formula; space group; functional; result
BaMgAuAg; R3m; MACE-MPA-0 (machine-learned potential); bulk modulus 31 GPa
ordered Mg0.25Cd0.75S; #115; PBE0; calculated Eg 3.3 eV
intermetallic Mo3Pb; #223; r²SCAN+SOC; heat of formation 0.4 eV per atom
potassium rhodium oxide KRhO2; #194; PET-OMAD-S (machine-learned potential); bulk modulus 127 GPa